Simulation summary

| compound | case | method | result |
|---|---|---|---|
| bare WC(0001), ending in W | H2 adsorbed, A = 0.88 nm² per cell | r2SCAN+rVV10 | shortest distance from the molecule's H to the surface's W 1.90 Å; elongation of the molecule's most stretched H-H bond on adsorption 14 %; net Bader charge of the adsorbed molecule -0.13 e |
| bare W(110) surface | tetrakis(dimethylamido)hafnium adsorbed on a full inhibitor layer of 1,3-dimethylimidazol-2-ylidene (bound by IMe → C5H7N2* + ½ H2; 3.4 per nm²), less one molecule per cell,, A = 1.48 nm² per cell | r2SCAN+rVV10 | shortest distance from the molecule's H to the surface's W 2.75 Å; height of the precursor's Hf above the undisturbed layer's top heavy atom 1.9 Å; net Bader charge of the adsorbed molecule -0.06 e |